According to r²SCAN+rVV10, C13H15NO3 (P-1) has a C44 of 7.0 GPa, a C55 of 13.1 GPa, a C66 of 9.6 GPa, a C14 of -1.1 GPa, a C15 of -8.4 GPa and a C16 of 4.5 GPa.
At the r²SCAN+rVV10 level, La3CSb (P63/mmc) shows a C11 of 94.0 GPa, a C12 of 41.5 GPa, a C13 of 18.5 GPa, a C33 of 97.8 GPa and a C44 of 21.4 GPa.
At the r2SCAN level, Mg2Pd3Au4 (C2/m) shows a C11 of 191 GPa, a C12 of 120 GPa, a C13 of 102 GPa, a C22 of 176 GPa, a C23 of 117 GPa and a C33 of 197 GPa.
According to r2SCAN, Na3NpO4(OH)2·2H2O (P21/c) has a C46 of -1.4 GPa.
At the r²SCAN+rVV10 level, Mg2In4Bi3 (P-1) shows a C45 of -1.7 GPa, a C46 of 2.2 GPa and a C56 of 0.4 GPa.
At the r2SCAN level, ScGa2 (Imma) shows a C11 of 167 GPa, a C12 of 64.1 GPa, a C13 of 74.2 GPa, a C22 of 153 GPa, a C23 of 41.8 GPa and a C33 of 136 GPa.
According to r2SCAN, FeB-type HfSi (Pnma) has a C44 of 86.6 GPa, a C55 of 105 GPa and a C66 of 154 GPa.
According to r2SCAN, LuB2C2 (P4/mbm) has a C11 of 547 GPa, a C12 of 253 GPa, a C13 of 30.2 GPa, a C33 of 250 GPa, a C44 of 86.6 GPa and a C66 of 177 GPa.
At the r2SCAN level, CaIr5Zn7 (Imm2) shows a C44 of 33.3 GPa, a C55 of 62.7 GPa and a C66 of 53.7 GPa.
At the r²SCAN+rVV10 level, Cs2LiScCl6 (R-3m) shows a C11 of 43.6 GPa, a C12 of 14.5 GPa, a C13 of 12.7 GPa, a C33 of 51.2 GPa, a C44 of 12.4 GPa and a C14 of 0.5 GPa.
At the r2SCAN level, SrZn4Si2 (Cmmm) shows a C44 of 32.4 GPa, a C55 of 41.0 GPa and a C66 of 26.6 GPa.
At the r²SCAN+rVV10 level, Li2TlAlSe4 (I-4) shows a C16 of -0.9 GPa.
At the r²SCAN+rVV10 level, C12H11N5O (P21) shows a C11 of 33.6 GPa, a C12 of 6.2 GPa, a C13 of 14.0 GPa, a C22 of 42.6 GPa, a C23 of 5.7 GPa and a C33 of 17.7 GPa.
At the r2SCAN level, YAl6 (P4/nbm) shows a C11 of 125 GPa, a C12 of 37.3 GPa, a C13 of 41.6 GPa, a C33 of 206 GPa, a C44 of 50.4 GPa and a C66 of 7.3 GPa.
At the r²SCAN+rVV10 level, Ba6P2NF3 (C2/m) shows a C46 of -6.2 GPa.
According to r2SCAN, CaCu2Ga5 (Immm) has a C44 of 39.9 GPa, a C55 of 32.0 GPa and a C66 of 46.8 GPa.